Computed values

Fe replacing Mo in moly disilicide (I4/mmm) (Δμ_i ≤ 0 and vacancy E_f ≥ 0 as the only bounds on the rich limits, no limits from other compounds) was studied in PBEsol on r²SCAN geometries (remark: not checked against measurements; may not be converged with the cell's size), where its solution energy of Fe under Mo-rich conditions, relative to bulk Fe equals 1.34 eV and its solution energy of Fe under Si-rich conditions, relative to bulk Fe equals -0.46 eV.

Within rev-vdW-DF2, N2H4* decomposition to NH2NH* + H* over Mo(110) in the presence of coadsorbed ethylcyclopentadienyl (EtCp) at 2.3 nm⁻² (A = 1.75 nm²) (remark: this method missed its lab check on clean surfaces' barriers; the clean surface's cell may differ in width) is found to have a transition-state energy relative to that on the clean surface, both referenced to the gas phase of 0.65 eV.

Within hybrid DFT (HSE06), an As-vacancy defect near the interface of pseudomorphically strained In0.5Ga0.5P on GaAs(001) (2.1 Å into the GaAs from interface 1, at a site bonded to 4 Ga, Fermi level at the VBM of GaAs, against grey As) (remark: one site in one model; includes a wider rearrangement of the stack; not checked against measurements) is found to have an E_form(q = -2) of 5.75 eV.

Within PBEsol on HSE06 geometries, N replacing O neighboring Zr replacing Hf in monoclinic hafnium(IV) oxide (P21/c) (charge +2, spin 1/2, on the O site with 3 Hf at a mean 2.08 Å, about C1 symmetry, nucleus: Hf with 7 O at 2.06 to 2.28 Å, 3.09 Å from the atom with the most spin) (remark: the isotropic part lacks core polarization) is found to have an A_iso(¹⁷⁷Hf) of 19.6 MHz and a ¹⁷⁷Hf anisotropic hyperfine parameter b (A∥ = a + 2b) of 1.95 MHz.

Within r²SCAN+rVV10, polar orthorhombic (Pca21) HfO2 with Lu on 6.25% of the cation sites and compensating vacancies on 1.56% of the O sites ((001) film at 0% biaxial strain, one quasi-random Hf30Lu2O63 cell, lowest unconstrained path found for polarization reversal in 32 formula units) (remark: not checked against measurements; the path passes a structure below both polar states) is found to have a ferroelectric switching energy barrier of 33.8 meV per formula unit.

Within RPBE on rescaled r²SCAN geometries, N bound to the Ti vacancy in titanium aluminum carbide (Ti2AlC) (P63/mmc) (N neighbors: 2 Al + 2 Ti, one Al relocated (Al site → Ti site), incl. vacancy formation energy, μ(N) from N2(g), μ(Ti) from elemental Ti) (remark: not checked against measurements) is found to have a solution energy without ZPE correction of 3.20 eV and an energy of solution corrected for zero-point vibrations using r2SCAN frequencies of 3.21 eV.

Within LC-ωPBE-D3(BJ)/SMD//B3LYP-D4, Al–N bond cleavage in Al(NH2)2(NH3)-NHAl(NH2)2(NH3) (a cluster model of AlN) by HF together with H3O⁺ in aqueous solution (1 M pre-complexed etchant, +3 explicit H2O, new metal-ligand bond forms first) (remark: this method missed its lab check; the change with temperature is unreliable; the metal has fewer neighbors than in many solids, so may react far more easily than its film; the metal may hold too few waters; ωB97M-V's barriers on metals are below measured ones; forms with a further bridge, which can be much lower, were left out) is found to have a log10 of the per-bond transition state theory rate in s⁻¹ at 80 °C with 1 M preformed etchant complex of 1.2.

Within r²SCAN on HSE06 geometries, Sn replacing Si neighboring a Cu interstitial in alpha-quartz silicon(IV) oxide (charge +2, spin 1/2, about C1 symmetry, nucleus: O with 2 Si at 1.65 to 1.67 Å and 1 Cu at 2.22 Å, 2.22 Å from the atom with the most spin) is found to have an integrated spin magnetization in the atom's Voronoi volume of 0.043 electrons.

An O atom (bonded to 3 In and 1 Ga; to 2 In and 1 Ga without the defect; 2.83 Å from the defect) at interstitial H (charge -1; as H on metal; nearest metals In at 1.8 Å, In at 1.9 Å, Ga at 2.6 Å, Ga at 3.0 Å and Ga at 3.1 Å) in amorphous InGaO_x (In/Ga = 1/2) was studied in LAK on r²SCAN geometries (remark: such values missed their lab check; a learned potential made the glass; usually not the lowest form at this charge; includes a lasting rearrangement of the glass), where its C_Q (e²qQ/h) of ¹⁷O equals 2.86 MHz.

Within ωB97M-V/SMD//B3LYP-D4, the oxidation by H2SO5 in water of the Si-C bond of SiF3-CH2SiH3, a molecular model of SiC or SiCO (+3 explicit H2O, [preassociated etchant] = 1 M, stepwise oxidation) (remark: this method missed its lab check; the change with temperature is unreliable; B3LYP-D4 and ωB97M-V disagree, so the saddle may be misplaced; probably too high, as this functional overestimates saddles with a long O-O bond) is found to have an effective activation Gibbs energy at 80 °C (maximum rise above the lowest preceding minimum, reactants included) of 159.8 kJ/mol, a log10 of the per-bond transition state theory rate in s⁻¹ at 80 °C with 1 M preformed etchant complex of -10.8, an effective activation Gibbs energy at 130 °C (maximum rise above the lowest preceding minimum, reactants included) of 170.0 kJ/mol and a log10 of the per-bond transition state theory rate in s⁻¹ at 130 °C with 1 M preformed etchant complex of -9.1.

Within DFT (PBEsol), the band of the bend of CH bonded to two C and Co (mixed with the bend of CH bonded to two C; the highest in wavenumber of 3 such; 2 modes per cell) at the reacting site after the step aniline → NHPh* + H* (aniline dissociates at a bond to H) on pristine Co(0001) (simulation cell of 0.8 nm²) (remark: not checked against measurements; the product may have lower forms) is found to have an I_IR per cell (E ⊥ surface) of 0.2 km/mol.

the third transition state in the aqueous cleavage of the Si-O bond of Si-OH at a corner of the cube Si8O12, whose other corners bear H (a cluster model of SiO2) by HF2⁻ (3 further explicit waters, etchant at 1 mol/L, associative path; at this point: Si-O breaks) was studied in B3LYP-D4/C-PCM, where its Si–O_LG distance (LG: leaving group) equals 2.312 angstrom and its unsigned wavenumber of the imaginary mode equals 154 cm^-1.